compound & space group & case & functional & remark & E_f [eV] \\
\hline
monoclinic ZrO2 & P21/c & neutral Zr vacancy, 24-atom cell, Zr-rich & BLYP & doubtful: it includes the strain energy of another functional's geometry & 16.40 \\